ZrTlAl₂ (P4/mmm) by hybrid DFT (HSE06) → lowest q = 0 optical phonon frequency ν_opt (minus sign if imaginary) 93.24 cm⁻¹
EuPtAs₂ (Cmcm) by PET-OMat-S (machine-learned potential) → lowest q = 0 optical phonon frequency ν_opt (minus sign if imaginary) 42.33 cm⁻¹
Be₂Zn₂S₃Se (P3m1) by PET-MAD-S 1.6 (machine-learned potential) → lowest q = 0 optical phonon frequency ν_opt (minus sign if imaginary) 56.97 cm⁻¹
CoPd₅ (R32) by PET-OMat-S (machine-learned potential) → lowest q = 0 optical phonon frequency ν_opt (minus sign if imaginary) 75.31 cm⁻¹
Sc5PdAl4 (P4/mmm) by DFT (PBEsol) → lowest q = 0 optical phonon frequency ν_opt (minus sign if imaginary) 78.10 cm⁻¹
CoPt7 (I4/mmm) by PET-OMat-S (machine-learned potential) → lowest q = 0 optical phonon frequency ν_opt (minus sign if imaginary) 73.95 cm⁻¹
C₁₂H₁₂S₄ (P2₁/c) by PET-MAD-S 1.6+D3(BJ) (machine-learned potential) → lowest q = 0 optical phonon frequency ν_opt (minus sign if imaginary) 15.10 cm⁻¹
Co₂In (P6₃/mmc) by PET-OMat-S (machine-learned potential) → lowest q = 0 optical phonon frequency ν_opt (minus sign if imaginary) -96.39 cm⁻¹
Cu₃AuZn (C2/c) by PET-OMat-S (machine-learned potential) → lowest q = 0 optical phonon frequency ν_opt (minus sign if imaginary) 45.09 cm⁻¹
Cs₂PbF₆ (Fm3̄m), constrained to the Cs₂SnF₆ lattice by DFT (r2SCAN) → lowest q = 0 optical phonon frequency ν_opt (minus sign if imaginary) 54.38 cm⁻¹, mean electronic dielectric constant ε∞ 2.176, isotropically averaged refractive index n(λ → ∞) 1.475, optical birefringence (extraordinary minus ordinary) 0.000
NbRu4Ge3 (Pmmm) by PET-MAD-S 1.6 (machine-learned potential) → lowest q = 0 optical phonon frequency ν_opt (minus sign if imaginary) 73.88 cm⁻¹
LiTmSe2 (R-3m) by SevenNet-l3i5 (machine-learned potential) → lowest q = 0 optical phonon frequency ν_opt (minus sign if imaginary) 101.9 cm⁻¹
In₇P₄As₃ (R3m), R3m-ordered, unlike-pair fraction 29% by DFT (PBEsol) → lowest q = 0 optical phonon frequency ν_opt (minus sign if imaginary) 26.42 cm⁻¹
Zn₈Si (I4/mmm) by PET-OMAD-S (machine-learned potential) → lowest q = 0 optical phonon frequency ν_opt (minus sign if imaginary) 74.35 cm⁻¹
C₃₁H₁₆Br₂N₉ (P1̄), 1.5 GPa by PET-OMAD-S+D3(BJ) (machine-learned potential) (remark: doubtful: the cell isn't fully relaxed) → lowest q = 0 optical phonon frequency ν_opt (minus sign if imaginary) 30.76 cm⁻¹
Ta₆WPd (I4/mmm) by DFT (PBEsol) → lowest q = 0 optical phonon frequency ν_opt (minus sign if imaginary) 115.2 cm⁻¹
Fe₃GaIn₂ (P4/mmm) by MACE-MPA-0 (machine-learned potential) → lowest q = 0 optical phonon frequency ν_opt (minus sign if imaginary) 84.23 cm⁻¹
tetragonal CHN, 2 GPa by vdW-DF-cx → lowest q = 0 optical phonon frequency ν_opt (minus sign if imaginary) 284.4 cm⁻¹
C2H2BClF3N (P-1), at 0.5 GPa by rVV10 → lowest q = 0 optical phonon frequency ν_opt (minus sign if imaginary) 44.34 cm⁻¹
Cu₆GaSb (Pmm2) by PET-OMat-S (machine-learned potential) → lowest q = 0 optical phonon frequency ν_opt (minus sign if imaginary) 65.12 cm⁻¹
LaPdGaSi (Cmcm) by DFT (PBEsol) → lowest q = 0 optical phonon frequency ν_opt (minus sign if imaginary) 72.87 cm⁻¹
ZrVS4 (P-3m1) by rVV10 → lowest q = 0 optical phonon frequency ν_opt (minus sign if imaginary) -155.3 cm⁻¹
YZnIn₂ (P4/nmm) by PET-OMAD-S (machine-learned potential) → lowest q = 0 optical phonon frequency ν_opt (minus sign if imaginary) 44.69 cm⁻¹
TaAsSe (P4/nmm) by MACE-MPA-0 (machine-learned potential) → lowest q = 0 optical phonon frequency ν_opt (minus sign if imaginary) 62.33 cm⁻¹